First-principles data

Calculations on a surface Ga atom (bonded to 3 N, and to N of the adsorbate; 0.1 Å below the adsorbate-free surface's top heavy atom; one of 2 alike) beside intact adsorbed N2H4 on clean (101̄0) surface of GaN (adsorbed at a surface density of 1.01 × 10¹⁴ per cm²) with r2SCAN ΔSCF on r2SCAN+rVV10 geometries (remark: its lab check passed, but had no case like this; its calibration, in a metal, may not carry over) yield a BE(Ga 2p3/2) relative to E_vac of the surface prior to adsorption (single-line experimental calibration) of 1121.97 eV.